| crystal | space group | system | functional | remark | E_f [eV] |
|---|---|---|---|---|---|
| Cd₃SeTe₂ | P3m1, no. 156 | neutral antisite cadmium on the selenium sublattice, 24-atom cell, from the pure elements | PBE+D3 | doubtful: it includes the strain energy of another functional's geometry | 3.27 |
| Cd5ZnSe6 | R3 | neutral Cd vacancy (site 3 of 3), 24-atom cell, from the pure elements | r2SCAN | doubtful: it includes the strain energy of another functional's geometry | 4.01 |
| ScCu₂InO₄ | P3̄m1, no. 164 | neutral missing oxygen atom (site 2 of 2), 32-atom cell, from the pure elements | RPBE | doubtful: it includes the strain energy of another functional's geometry | 2.70 |
| GaAlN₂ | P3m1, no. 156 | neutral missing gallium atom (site 2 of 2), 32-atom cell, from the pure elements | SevenNet-l3i5+D3(BJ) (machine-learned potential) | - | 7.56 |
| Zr2CN | Pmmm | neutral Zr vacancy (next to 2 C and 4 N), under +3% of biaxial strain in the (100) plane ({110} on the underlying cubic axes), 32-atom cell, from the pure elements | PBE | doubtful: it includes the strain energy of another functional's geometry | 4.86 |
| Ti4Co7Ge6 | Im-3m | neutral Ge-on-Co antisite (4-fold site), 34-atom cell, from the pure elements | PBE | doubtful: it includes the strain energy of another functional's geometry | 2.00 |
| WMoSe₃Te | P3m1, no. 156 | neutral antisite selenium on the tellurium sublattice, 24-atom cell, from the pure elements | PBE+D3(BJ) | - | -0.75 |
| In₂Ga₃AlP₆ | P1, no. 1 | neutral missing gallium atom (site 3 of 3), 24-atom cell, from the pure elements | PBE+D3 | doubtful: it includes the strain energy of another functional's geometry | 4.21 |
| SrAu₂O₄ | I4₁/a, no. 88 | neutral oxygen self-interstitial, 28-atom cell, from the pure elements | SevenNet-0 (machine-learned potential) | - | 1.25 |
| SnSi5 | P21/m | neutral Si vacancy (site 3 of 5), 24-atom cell, Sn-rich | PBEsol | - | 2.14 |
| MgSnO₂ | P2₁/m, no. 11 | neutral missing oxygen atom (next to 4 Sn), 32-atom cell, from the pure elements | SevenNet-0 (machine-learned potential) | doubtful: it includes the strain energy of another functional's geometry | 3.70 |
| GeSi₅N₈ | Pm, no. 6 | neutral missing nitrogen atom (site 3 of 8), 28-atom cell, from the pure elements | PBE | doubtful: it includes the strain energy of another functional's geometry | 4.00 |
| Ca₂MgCdN₂I₂ | Cmm2, no. 35 | neutral antisite magnesium on the calcium sublattice, 32-atom cell, from the pure elements | PET-MAD-S 1.6 (machine-learned potential) | - | 0.86 |
| Si₃C | P4̄m2, no. 115 | neutral missing carbon atom, under +1.2% of biaxial strain in the (001) plane, 32-atom cell, C-rich | AM05 | doubtful: it includes the strain energy of another functional's geometry | 0.90 |
| ScGeSbTe4 | R3m | neutral Te vacancy (next to 3 Sb and 3 Sc), 28-atom cell, from the pure elements | rVV10 | - | 2.67 |
| BiSbTe₃ | - | neutral missing antimony atom in a sheet, 20-atom cell, from the pure elements | PET-OMat-S+D3(BJ) (machine-learned potential) | doubtful: the cell, or its vacuum, may be too small for this result | 1.59 |
| ScAlN₂ | C2/m, no. 12 | neutral missing nitrogen atom, under +1% of biaxial strain in the (11-20) plane ({110} on the underlying cubic axes), 36-atom cell, from the pure elements | LDA | doubtful: it includes the strain energy of another functional's geometry | 4.35 |
| 2H-CuInO2 | P63/mmc | neutral In vacancy, 32-atom cell, from the pure elements | PBE | - | 5.68 |
| ScInCS | P3m1, no. 156 | neutral missing carbon atom, 36-atom cell, from the pure elements | AM05 | doubtful: it includes the strain energy of another functional's geometry | -0.50 |
| alpha-TiBr₃ | - | neutral antisite titanium on the bromine sublattice, 32-atom cell, Ti-rich | PBE+D3(BJ) | - | 1.19 |
| MgLaGa | P31m, no. 157 | neutral missing lanthanum atom, 27-atom cell, from the pure elements | PET-OMat-S (machine-learned potential) | - | 2.70 |
| Y2ScGaN4 | R3m | neutral Y vacancy (site 1 of 2), 32-atom cell, from the pure elements | PBEsol | - | 8.87 |
| SrCaIr3O8 | R3m | neutral Ca-on-Ir antisite, 26-atom cell, from the pure elements | PBEsol | - | -4.40 |
| sellaite (MgF₂) | - | neutral hydrogen interstitial, 24-atom cell, F-rich | PBE+D3(BJ) | - | 2.79 |